Calculated properties

Calculations on CCH₂CH₂C(ads) on Ir(211) with rev-vdW-DF2 yield a shortest bond from adsorbate C to surface Ir of 1.93 Å, a longest C-C bond length within the adsorbate of 1.55 Å and a longest C-H bond length within the adsorbate of 1.11 Å.